Simulation summary

Q: What does DFT-r2SCAN give for TaSiC₂ (P3m1)?
A: The density of states N(E) averaged over approximately EF ± 0.4 eV is 0.266 states/eV per atom.

Task: estimate the DFT (LDA) result for Sb substituting for S (next to 2 Mo and 1 Re) in MoReS2Te2 (Imm2) (25% Sb).
Answer: density of states N(E) averaged over approximately EF ± 0.4 eV 0.513 states/eV per atom

Q: What does DFT-PBE give for a neutral Tl vacancy in Pd5TlAs (P4/mmm) (28-atom cell)?
A: The density of states N(E) averaged over approximately EF ± 0.4 eV is 0.341 states/eV per atom.

Task: estimate the DFT-PBE result for a neutral Hf monovacancy (VHf) in Hf₃As₂S₃ (P6̄2m) (supercell size: 24 atoms).
Answer: density of states N(E) averaged over approximately EF ± 0.4 eV 0.159 states/eV per atom

Task: estimate the rev-vdW-DF2 result for TaWTe₄ (P6̄m2) (remark: doubtful).
Answer: density of states N(E) averaged over approximately EF ± 0.4 eV 0.441 states/eV per atom

Q: What does DFT-r2SCAN give for a neutral Zr monovacancy (VZr) (site 1 of 3) in Hf₂Zr₃CN₄ (Cm) (supercell size: 30 atoms)?
A: The density of states N(E) averaged over approximately EF ± 0.4 eV is 0.248 states/eV per atom.

Q: What does DFT-r2SCAN give for substitutional Sc on the Nb site (ScNb) in Hf₃Nb₂Al₃ (P6₃/mcm) (dopant: Sc, 25%)?
A: The density of states N(E) averaged over approximately EF ± 0.4 eV is 0.750 states/eV per atom.

Q: What does DFT-PBEsol give for substitutional O on the N site (ON) in Ti₄BNS₂ (P3̄m1) (site fraction 1/4)?
A: The density of states N(E) averaged over approximately EF ± 0.4 eV is 0.312 states/eV per atom.